r2SCAN gives an O atom (bonded to 2 Ga and 2 Zn; 3.62 Å from the defect) at interstitial H (charge +1; as a hydroxyl; nearest metals Zn at 2.4 Å, In at 2.7 Å, Zn at 2.9 Å, Ga at 3.0 Å and Zn at 3.0 Å) in amorphous InGaZnO4 cooled from the melt at 3 K/ps (remark: not checked against measurements; a learned potential made the glass; includes a lasting rearrangement of the glass; without the cell's charged background, about 0.2 eV higher per unit of positive charge; with the core hole its sign may differ) an initial-state O 1s binding-energy shift (relative to its element's mean in the defect-free film) of 0.64 eV and an initial-state O 1s binding-energy shift (relative to the same atom without the defect) of -0.08 eV.